Computed values

r²SCAN+rVV10 gives amorphous C0.49H0.4B0.11 (mass density 1.410 g cm⁻³) (remark: a learned potential made the glass) a harmonic heat capacity (500 K) of 1.82 J/(g K) and a harmonic heat capacity (600 K) of 2.05 J/(g K).
r²SCAN+rVV10 gives amorphous Sn0.79Al0.07In0.07Zn0.07O1.86 (remark: a learned potential made the glass) a harmonic heat capacity (500 K) of 0.460 J/(g K) and a harmonic heat capacity (600 K) of 0.475 J/(g K).
r²SCAN+rVV10 predicts that amorphous Ge6Se34Te60 (remark: a learned potential made the glass) has a harmonic heat capacity (500 K) of 0.229 J/(g K) and a harmonic heat capacity (600 K) of 0.230 J/(g K).
r²SCAN+rVV10 gives amorphous Si0.77B0.18H0.05 (mass density 2.435 g cm⁻³) (remark: a learned potential made the glass) a harmonic heat capacity (100 K) of 0.302 J/(g K), a harmonic heat capacity (150 K) of 0.478 J/(g K), a harmonic heat capacity (200 K) of 0.614 J/(g K), a harmonic heat capacity (250 K) of 0.714 J/(g K), a harmonic heat capacity (300 K) of 0.785 J/(g K) and a harmonic heat capacity (400 K) of 0.876 J/(g K).